When YHf2O5F (Pc, #7) is calculated with DFT-HSE06, the calculated band gap is 5.69 eV. When Li2BaTe2 (I4/mmm, #139) is calculated with DFT-HSE06, the calculated band gap is 2.03 eV. When CoGaS3 (Cmc21) is calculated with DFT-HSE06, the calculated band gap is 1.76 eV. When La2PtH4O2 (Fmmm) is calculated with DFT-r2SCAN, the calculated band gap is 2.00 eV. When Co5Pd (P-3m1, #164) is calculated with DFT-r2SCAN, the calculated band gap is 0.00 eV. When TlReO4 (I4_1/amd, #141) is calculated with DFT-HSE06, the calculated band gap is 4.30 eV. We ran DFT-r2SCAN on CaO2 (Pna21) and found that its calculated band gap is 4.20 eV. We ran r2SCANh on TiRhZnAl (F-43m, #216) and found that its calculated band gap is 0.37 eV.